Computed values

At the optPBE-vdW level, CoPt₄Ni₂Cu in P4mm shows an average DOS within approximately ±0.2 eV of the Fermi level of 1.186 states/eV per atom, a spin polarization near EF of -50.48 % and a largest single-site spin moment (m_max) of 1.933 μB.

At the BLYP level, Ta3C in Cmcm shows an average DOS within approximately ±0.2 eV of the Fermi level of 0.474 states/eV per atom.

At the HSE06 level, Fe₆CGe₂ in P6̄2m (remark: doubtful: the cell isn't fully relaxed) shows an average DOS within approximately ±0.2 eV of the Fermi level of 0.482 states/eV per atom, a spin polarization near EF of -46.09 % and a largest single-site spin moment (m_max) of 3.175 μB.

According to r²SCAN, RaSr₂PdO₅ in Immm (+1.6% [010] uniaxial strain, lateral dimensions fixed) has an average DOS within approximately ±0.2 eV of the Fermi level of 0.228 states/eV per atom, a strain energy of 2.196 meV per atom and a σ_uniaxial (tensile > 0) of 3.013 GPa.

At the MS0 level, Al₃O in P6₃22 shows an average DOS within approximately ±0.2 eV of the Fermi level of 0.277 states/eV per atom.

According to HSE06, Ni₄Ru₅Cu in P4/mmm has an average DOS within approximately ±0.2 eV of the Fermi level of 0.725 states/eV per atom.

According to r²SCAN, BeSn₂ZnTe₄ in C2/m (biaxially strained by -2% in the (001) plane) has an average DOS within approximately ±0.2 eV of the Fermi level of 0.259 states/eV per atom.

At the LDA level, K in Im-3m shows an average DOS within approximately ±0.2 eV of the Fermi level of 0.730 states/eV per atom, a mean Fermi velocity ⟨vF⟩ of 8.299 10⁵ m/s, a Voigt–Reuss–Hill shear modulus of 2.93 GPa, a Young's modulus (Voigt–Reuss–Hill average) of 7.77 GPa, an elastic stiffness constant C11 of 9.90 GPa and an elastic stiffness constant C12 of 6.33 GPa. Experiment gives it a shear modulus of 1.3 GPa (bcc), a Young's modulus of 3.6 GPa (bcc), a C11 of 3.7 GPa (cubic, single crystal, 295 K) and a C12 of 3.1 GPa (cubic, single crystal, 298 K, adiabatic).

At the LAK level, W₈Pt in I4/mmm (at a pressure of 4 GPa) shows an average DOS within approximately ±0.2 eV of the Fermi level of 0.680 states/eV per atom.

According to r2SCAN+D3(BJ), TiV₃In₂B₂ in P3m1 has an average DOS within approximately ±0.2 eV of the Fermi level of 0.448 states/eV per atom.

At the HSE06 level, YC (yttrium monocarbide) in Cmcm (at the lattice parameters of YB) shows an average DOS within approximately ±0.2 eV of the Fermi level of 0.416 states/eV per atom and a mean Fermi velocity ⟨vF⟩ of 5.165 10⁵ m/s.

According to LAK, Mg₃Pd₄Pb₂ in P3̄m1 has an average DOS within approximately ±0.2 eV of the Fermi level of 0.277 states/eV per atom.